Simulation summary

Within PBEsol, Zn3/Cu(100) (lowest-energy structure found, unreacted with the surface) (remark: the same calculation in r2SCAN+rVV10 missed its lab check) is found to have a cluster binding energy per atom vs. separated adatoms on the surface (positive = bound) of 0.10 eV, an energy to remove one atom from the cluster as an isolated adatom of 0.16 eV, an E/atom above the bulk metal of -0.15 eV and a cohesive energy per atom of the adsorbed cluster, including its bonding to the surface, vs. free atoms (positive = bound) of 1.73 eV. Within PBEsol, the Sn_4 cluster on α-cristobalite SiO2(101) (2.4 OSiMe3/nm², 2.4 OH/nm²) (lowest-energy structure found, unreacted with the surface) (remark: the same calculation in r2SCAN+rVV10 missed its lab check; an atom lies within the surface; includes the cost of raising sunken adatoms to the surface) is found to have a cluster binding energy per atom vs. separated adatoms on the surface (positive = bound) of 2.00 eV. Mn4/Ti(0001) (lowest-energy structure found, unreacted with the surface) was studied in RPBE (remark: the same calculation in r2SCAN+rVV10 missed its lab check; rests on an intact structure that is metastable against reacting with the surface; the slab's magnetism may be an artefact; its magnetic state differs between methods), where its cluster binding energy per atom vs. separated adatoms on the surface (positive = bound) equals 0.16 eV, its energy to remove one atom from the cluster as an isolated adatom equals 0.14 eV, its cohesive energy per atom of the adsorbed cluster, including its bonding to the surface, vs. free atoms (positive = bound) equals 2.95 eV and its ΔE of fission into supported clusters of size 2 and 2 equals 0.26 eV. Within PBEsol, a 6-atom W cluster on graphene (lowest form found, unreacted with the surface) (remark: the same calculation in r2SCAN+rVV10 missed its lab check) is found to have a cluster binding energy per atom vs. separated adatoms on the surface (positive = bound) of 4.62 eV, an energy to remove one atom from the cluster as an isolated adatom of 6.33 eV, an E/atom above the bulk metal of 3.49 eV, a cohesive energy per atom of the adsorbed cluster, including its bonding to the surface, vs. free atoms (positive = bound) of 5.65 eV, a ΔE of fission into supported clusters of size 4 and 2 of 7.25 eV and a ΔE of fission into supported clusters of size 3 and 3 of 7.86 eV. a cluster of 3 Zn atoms on Ru(0001) precovered with 0.25 ML of O at hcp sites in a (2×2) pattern (lowest-energy structure found, unreacted with the surface) was studied in RPBE (remark: the same calculation in r2SCAN+rVV10 missed its lab check), where its cluster binding energy per atom vs. separated adatoms on the surface (positive = bound) equals 0.08 eV, its energy to remove one atom from the cluster as an isolated adatom equals 0.07 eV, its E/atom above the bulk metal equals 0.01 eV and its cohesive energy per atom of the adsorbed cluster, including its bonding to the surface, vs. free atoms (positive = bound) equals 0.74 eV. Within RPBE, Ti4/Ag(111) (lowest-energy structure found, unreacted with the surface) (remark: the same calculation in r2SCAN+rVV10 missed its lab check) is found to have a cluster binding energy per atom vs. separated adatoms on the surface (positive = bound) of 1.09 eV, an energy to remove one atom from the cluster as an isolated adatom of 1.31 eV, an E/atom above the bulk metal of 1.57 eV, a cohesive energy per atom of the adsorbed cluster, including its bonding to the surface, vs. free atoms (positive = bound) of 3.24 eV and a ΔE of fission into supported clusters of size 2 and 2 of 1.87 eV. Within r2SCAN+rVV10, a cluster of 4 Mo atoms on adsorbate-free Si(100) in the p(2×2) buckled-dimer reconstruction (lowest-energy structure found, unreacted with the surface) (remark: this method missed its lab check; an atom lies within the surface; the intact adatom is only metastable; a much lower form may have been missed; rests on an intact structure that is metastable against reacting with the surface; the flat form isn't level) is found to have a cluster binding energy per atom vs. separated adatoms on the surface (positive = bound) of 0.64 eV. Within PBEsol, a supported Bi_4 cluster on the θ-TaN(0001) surface with a complete NH layer in the next N positions (lowest-energy structure found, unreacted with the surface) (remark: the same calculation in r2SCAN+rVV10 missed its lab check; the intact adatom is only metastable; an idealized termination) is found to have a cluster binding energy per atom vs. separated adatoms on the surface (positive = bound) of 1.68 eV and an energy to remove one atom from the cluster as an isolated adatom of 3.00 eV. W_3 adsorbed on the (2×1) O/Mo(110) surface with 0.50 ML O in triply coordinated sites (most stable isomer identified, with any surface reaction) was studied in PBEsol (remark: the same calculation in r2SCAN+rVV10 missed its lab check; it reacts with the surface, and a lower structure may well be missing), where its cluster binding energy per atom vs. separated adatoms on the surface (positive = bound) equals 1.23 eV, its E/atom above the bulk metal equals 1.24 eV and its cohesive energy per atom of the adsorbed cluster, including its bonding to the surface, vs. free atoms (positive = bound) equals 7.90 eV. Within PBEsol, 6-atom In nanocluster on adsorbate-free beta-Si3N4(0001) (lowest-energy structure found, unreacted with the surface) (remark: the same calculation in r2SCAN+rVV10 missed its lab check; the surface is metastable, as it has a lower form) is found to have a cluster binding energy per atom vs. separated adatoms on the surface (positive = bound) of 0.47 eV, an energy to remove one atom from the cluster as an isolated adatom of 1.08 eV, a cohesive energy per atom of the adsorbed cluster, including its bonding to the surface, vs. free atoms (positive = bound) of 3.44 eV, a ΔE of fission into supported clusters of size 4 and 2 of 0.82 eV and a ΔE of fission into supported clusters of size 3 and 3 of 1.92 eV. Within r2SCAN+rVV10, a supported Sn_2 cluster on bare GaAs(110) (lowest-energy structure found, unreacted with the surface) (remark: this method missed its lab check) is found to have a cluster binding energy per atom vs. separated adatoms on the surface (positive = bound) of 0.21 eV, an energy to remove one atom from the cluster as an isolated adatom of 0.42 eV and a cohesive energy per atom of the adsorbed cluster, including its bonding to the surface, vs. free atoms (positive = bound) of 2.87 eV. Within PBEsol, a supported Bi_6 cluster on bare RuO2(110) (lowest-energy structure found, unreacted with the surface) (remark: the same calculation in r2SCAN+rVV10 missed its lab check; a larger cell may hold a lower, longer shape; the slab's magnetism may be an artefact) is found to have a cluster binding energy per atom vs. separated adatoms on the surface (positive = bound) of 0.48 eV, an energy to remove one atom from the cluster as an isolated adatom of 0.54 eV, a cohesive energy per atom of the adsorbed cluster, including its bonding to the surface, vs. free atoms (positive = bound) of 3.21 eV, a ΔE of fission into supported clusters of size 4 and 2 of 0.06 eV and a ΔE of fission into supported clusters of size 3 and 3 of -0.05 eV. Bi4/Ir(111) (lowest-energy structure found, unreacted with the surface) was studied in RPBE (remark: the same calculation in r2SCAN+rVV10 missed its lab check), where its cluster binding energy per atom vs. separated adatoms on the surface (positive = bound) equals -0.16 eV, its energy to remove one atom from the cluster as an isolated adatom equals -0.32 eV, its cohesive energy per atom of the adsorbed cluster, including its bonding to the surface, vs. free atoms (positive = bound) equals 3.48 eV and its ΔE of fission into supported clusters of size 2 and 2 equals -0.44 eV. a 3-atom Pt cluster on TiN(111), with a full layer of F in the places of the next N (lowest form found, including any reaction with the surface) was studied in r2SCAN+rVV10 (remark: this method missed its lab check; it reacts with the surface, and a lower structure may well be missing; an idealized termination), where its cluster binding energy per atom vs. separated adatoms on the surface (positive = bound) equals 0.94 eV and its E/atom above the bulk metal equals 1.17 eV. Within r2SCAN+rVV10, a 5-atom Co cluster on bare monoclinic ZrO2(-111) (lowest form found, unreacted with the surface) (remark: this method missed its lab check; rests on an intact structure that is metastable against reacting with the surface) is found to have a cluster binding energy per atom vs. separated adatoms on the surface (positive = bound) of 1.12 eV and an energy to remove one atom from the cluster as an isolated adatom of 1.56 eV. a 2-atom Ag cluster on monolayer 1T-SnS2 (lowest form found, unreacted with the surface) was studied in HSE06+D3(BJ)//r2SCAN+rVV10 (remark: the same calculation in r2SCAN+rVV10 missed its lab check; the program warned about an electronic state), where its cluster binding energy per atom vs. separated adatoms on the surface (positive = bound) equals -0.12 eV, its energy to remove one atom from the cluster as an isolated adatom equals -0.25 eV and its cohesive energy per atom of the adsorbed cluster, including its bonding to the surface, vs. free atoms (positive = bound) equals 1.44 eV.